Simulation summary

Calculations on the reaction CHCHCHCHCH* → CHCHCHCHC* + H* on Si-terminated Mo5Si3(110) with rev-vdW-DF2 yield a C-H distance in the transition state (breaking bond) of 1.73 Å, a magnitude of the transition state's imaginary frequency (rigid slab) of 699 cm-1, a net Bader charge on the adsorbate in the transition state of -2.51 e and a zero-point correction to the forward barrier of -0.13 eV.